Calculations on a surface Ti atom (bonded to 5 O, and to N of the adsorbate; 1.6 Å below the adsorbate-free surface's top heavy atom) beside intact adsorbed HNMe2 on OH-terminated anatase TiO₂(001) (4.7 terminal OH nm⁻²) (surface coverage 0.78 nm⁻²) with r2SCAN+rVV10 (remark: the real surface's full reconstruction is left out; at best metastable, as a reacted form is lower) yield a smallest bonded Ti–O distance of 1.82 Å, a Ti-O bond length (max) of 2.02 Å and a substrate–adsorbate bond distance d(Ti–N) of 2.26 Å.